compound & symmetry & method & remark & ΔE relative to P31c [meV/atom] \\
\hline
willemite-II Si$_3$N$_4$ & I$\bar{4}$3d, cubic & r2SCAN meta-GGA & doubtful: it includes the strain energy of another functional's geometry & 96.18 \\